Calculated properties

* AgC4N3 in Ima2, orthorhombic, Ag-site Cl, 1 of 4 replaced: DD-r2SCANH calculated maximum bandgap in the neighbourhood of the Fermi energy 4.923 eV, calculated energy gap between occupied and unoccupied states 4.923 eV
* ZrCdTlF7 in Cmcm, orthorhombic: HSE06 calculated maximum bandgap in the neighbourhood of the Fermi energy 6.398 eV, calculated energy gap between occupied and unoccupied states 6.398 eV
* Zn3Se2Te in P3m1, Cl substituting for Se (site 1 of 2), 1 in 8: EV93 calculated maximum bandgap in the neighbourhood of the Fermi energy 0.980 eV, calculated energy gap between occupied and unoccupied states 0.000 eV
* AlLaBaS4 in P2_1/m, monoclinic: PBEsol calculated maximum bandgap in the neighbourhood of the Fermi energy 1.544 eV, calculated energy gap between occupied and unoccupied states 1.544 eV
* Al3B4N7 in R3m, rhombohedral, N-site C (site 2 of 7), 4.76% C substitution: HSE03 calculated maximum bandgap in the neighbourhood of the Fermi energy 2.566 eV, calculated energy gap between occupied and unoccupied states 0.885 eV, cell spin magnetic moment 1 μB, maximum local spin moment 0.332 μB
* WSeTe in Pmmn, orthorhombic, neutral Te monovacancy, supercell size: 24 atoms: HISS calculated maximum bandgap in the neighbourhood of the Fermi energy 0.930 eV, calculated energy gap between occupied and unoccupied states 0.930 eV
* Al3AsSb2 in I-4m2, tetragonal, As-site Te, 1 of 9 replaced: mBJ calculated maximum bandgap in the neighbourhood of the Fermi energy 1.603 eV, calculated energy gap between occupied and unoccupied states 0.000 eV
* La2SrS2F4 in I4/mmm, tetragonal: HSE06 calculated maximum bandgap in the neighbourhood of the Fermi energy 2.715 eV, calculated energy gap between occupied and unoccupied states 2.715 eV
* Nb2S9 in P-1, triclinic: r2SCAN+D3(BJ) calculated maximum bandgap in the neighbourhood of the Fermi energy 1.347 eV, calculated energy gap between occupied and unoccupied states 1.347 eV
* Ti2Gd2O7 in Fd-3m, cubic, Gd-site La, 1 of 8 replaced: SCAN0 calculated maximum bandgap in the neighbourhood of the Fermi energy 5.578 eV, calculated energy gap between occupied and unoccupied states 5.578 eV, cell spin magnetic moment 49 μB, maximum local spin moment 6.861 μB; vs observed: undoped Ti2Gd2O7 (cubic pyrochlore, Fd-3m): band gap = 3.5 eV
* HgSnCs2Br6 in Fm-3m, cubic, neutral Sn monovacancy, supercell size: 40 atoms: HSE06+SOC calculated maximum bandgap in the neighbourhood of the Fermi energy 0.671 eV, maximum local spin moment 0.196 μB, largest absolute orbital contribution to an atom's magnetic moment 0.005 μB
* ordered Cd0.5Hg0.5Se0.5Te0.5 in P1, triclinic, Hg-site Cu (site 2 of 3), 1 of 9 replaced: HSE06 calculated maximum bandgap in the neighbourhood of the Fermi energy 0.520 eV, calculated energy gap between occupied and unoccupied states 0.000 eV